C [#227], In_C defect, within the relaxation time approximation at 300 K, 1 × 10^20 defects per cm^3, each with charge +1 and 2 unpaired electrons, no scattering by free carriers
functional: r2SCAN + T-matrix and Boltzmann transport
remark: this method missed its lab check on dopants that give free carriers; leaves out scattering by the defect's spin or reorientation; rough, as its spin state depends on the k-points
frequency below which phonons carry 50% of the heat: 11 THz
phonon mean free path at 50% cumulative thermal conductivity: 99 nm

2,2,6,6-tetramethyl-3,5-heptanedione (enol) adsorbed on hydroxylated monoclinic HfO2(-111), with 2.3 terminal OH and 2.3 bridging OH per nm², undissociated, 0.57 molecules/nm²
functional: rev-vdW-DF2//r2SCAN+rVV10
remark: not checked against measurements; at best metastable, as a reacted form is lower in r2SCAN+rVV10
binding energy to the surface (negative if bound): -1.38 eV

ZrN(100)-supported Mo_5 cluster (bare support), no chemical reaction with the support
functional: RPBE
remark: the same calculation in r2SCAN+rVV10 missed its lab check; the program warned about an electronic state
energy of the heaped or upright form less the flat-lying form: -0.70 eV

gaseous MeOH, name: methanol
functional: ωB97X-D3(BJ)
net Hirshfeld charge on the CH₃ fragment: 0.08 e
net Hirshfeld charge on the OH fragment: -0.08 e

gas-phase reaction MoHF3 → MoF2 + HF
functional: transition-state theory on r2SCAN-D4//PBE0-D3(BJ)
remark: not checked against measurements; the products need a change of spin
log10 of the high-pressure-limit rate constant in s⁻¹ at 200 °C: -17.8
log10 of the high-pressure-limit rate constant in s⁻¹ at 300 °C: -12.2
log10 of the high-pressure-limit rate constant in s⁻¹ at 400 °C: -8.3

the gas-phase dissociative electron attachment e⁻ + SrCl2 → SrCl⁻ + Cl
functional: r2SCAN-D4//ωB97X-D3(BJ)
remark: not checked against measurements
thermochemical onset at 0 K: 3.92 eV

amorphous InGaZnO4 of low density (4.75 g/cm³), Ga atom (bonded to 4 O; 2.26 Å from the defect) at interstitial H (charge -1; as a hydroxyl; nearest metals Ga at 2.3 Å, Zn at 2.4 Å, In at 2.6 Å, Zn at 2.9 Å and In at 3.0 Å)
functional: r²SCAN
remark: not checked against measurements; a learned potential made the glass; metals trap two of the electrons, and in HSE06 such forms are almost never as stable as charge +1; without the cell's charged background, about 0.2 eV higher per unit of positive charge; with the core hole its sign may differ
Ga 1s BE shift (initial state only) vs. mean Ga BE of the defect-free film: 0.29 eV
initial-state ΔBE(Ga 1s) vs. the same atom without the defect: 0.18 eV

a-TiO₂ slab with 4.1 surface OH per nm², reaction HfCp2Cl2 → Hf(C5H5)2Cl* + Cl* (HfCp2Cl2 = dichlorobis(cyclopentadienyl)hafnium), in-plane cell area 1.46 nm², pressure of the gas 10 Pa
functional: transition-state theory on optB88-vdW//r2SCAN+rVV10
remark: r2SCAN+rVV10 missed its lab check on sticking probabilities; one patch of a glass that a learned potential made; the product can fall back, so it assumes a further step that takes 1 s
log10 of the site-normalized net reaction rate in s⁻¹ at 150 °C, with competing channels neglected: 1.0
log10 of the site-normalized net reaction rate in s⁻¹ at 250 °C, with competing channels neglected: -0.9
log10 of the site-normalized net reaction rate in s⁻¹ at 350 °C, with competing channels neglected: -3.2
log10 of the site-normalized net reaction rate in s⁻¹ at 450 °C, with competing channels neglected: -4.8

complexation reaction [MoO₄]²⁻ + H₃PO₄ = [MoO₂(PO₄)(OH)(H₂O)]²⁻ in water, ligand, in any protonation state: phosphate
functional: LC-ωPBE-D3(BJ)/SMD//B3LYP-D4 with no outer waters
remark: not checked against measurements, and ωB97M-V/SMD's mean absolute error on binding constants is 8.1 log units
common logarithm of the reaction equilibrium constant at 25 °C: 7.0

atomic F adsorbed on fluorinated α-Al2O3(0001), with 15.3 bridging F per nm², coverage 0.73 per nm²
functional: r2SCAN+rVV10
remark: the gap nearly closes, so it's sensitive to the cell and method; a bond of the surface opens
E_def(surface): 5.52 eV
interaction term of the adsorption energy, with adsorbate and surface in their deformed geometries: -6.43 eV
nonlocal vdW term of the adsorption energy: 0.01 eV
ΔZPE_ads: 0.06 eV
highest-frequency harmonic mode of the adsorbate: 917 cm^-1

diamond cubic Si [#227], Wᵢ defect, 1 × 10²⁰ neutral defects per cubic centimeter
functional: PBEsol (partly with r2SCAN force constants) + T-matrix and Boltzmann transport
remark: the same calculation in r2SCAN missed its lab check; from a small supercell, whose images affect the defect strongly
κ_lat(200 K): 53.5 W m-1 K-1
κ_lat(400 K): 33.0 W m-1 K-1
κ_lat(600 K): 24.8 W m-1 K-1

CH3CH2I adsorbed on Ni(111)
functional: optB88-vdW//rev-vdW-DF2
remark: the same calculation in rev-vdW-DF2 missed its lab check
ΔE_ads (negative for stable adsorption): -1.11 eV
formation energy referenced to gas-phase CH₄, HI and H₂: 0.09 eV